## ZrTe2(0001) (P-3m1)/CaF2(111) (Fm-3m)
r2SCAN+rVV10 with HSE06 band edges results
remark: this method failed a lab check: a barrier's change between two metals on one substrate
electron barrier: 4.82 eV
hole barrier: 4.67 eV

## monolayer WSi2N4 on Cu(100)
r2SCAN+rVV10 with HSE06 band edges results
remark: this method failed a lab check: a barrier's change between two contacts, against spectra
electron barrier: 0.691 eV
hole barrier: 2.00 eV

## Ti2AlN/ZnS(110) Schottky junction
r2SCAN with HSE06 band edges results
remark: this method failed a lab check: a barrier's change between two contacts on one III–V crystal; this method failed a lab check: a barrier's change between two nitrides or other such compounds on Si or Ge
electron barrier: 0.974 eV
hole barrier: 2.38 eV

## RuO2(101) (P42/mnm)/CaAl4O7(100) (C2/c)
r2SCAN+rVV10 with HSE06 band edges results
remark: this method failed a lab check: a barrier's change between two metals on one substrate
electron barrier: 3.55 eV
hole barrier: 2.33 eV